transition-state theory on optB88-vdW//r2SCAN+rVV10 (no better than guessing on published processes) predicts that the initial uptake of tricarbonyl(1,3-cyclohexadiene)ruthenium after the inhibitor bis(dimethylamino)dimethylsilane (100 Pa; a layer with a one-molecule gap in each cell wherever it stays, which leaves SiOCH with none) on clean Cu(111) vs. methylated amorphous SiO2 as a proxy for SiOCH, with Si-CH3 and OH densities of 2.8 and 1.4 nm⁻² (P_prec = 10 Pa) (remark: r2SCAN+rVV10 missed its lab check on sticking probabilities; first steps on ideal surfaces, not a film's selectivity; one patch of a glass that a learned potential made; the limits are for a further step that takes 1 s or no time; the slab may have a lower form; this approach missed its lab check on selectivity) has a lower limit of log10 of the uptake rate on Cu(111) over that on SiOCH (150 °C) of 9.5, a lower limit of log10 of the uptake rate on Cu(111) over that on SiOCH (250 °C) of 5.8, a lower limit of log10 of the uptake rate on Cu(111) over that on SiOCH (350 °C) of 3.2, a upper limit of log10 of the uptake rate on Cu(111) over that on SiOCH (150 °C) of 13.3, a upper limit of log10 of the uptake rate on Cu(111) over that on SiOCH (250 °C) of 12.6 and a upper limit of log10 of the uptake rate on Cu(111) over that on SiOCH (350 °C) of 11.4.